Calculated properties

KNaCdSnS4 (#5) was studied in WC (remark: doubtful: it includes the strain energy of another functional's geometry), where its energy relative to the I-4 order with 100% unlike pairs equals 62.69 meV/atom.

CsRbOsO4 (#5) was studied in DFT-LDA (remark: doubtful: it includes the strain energy of another functional's geometry), where its energy relative to the I-4 order with 100% unlike pairs equals -0.326 meV/atom.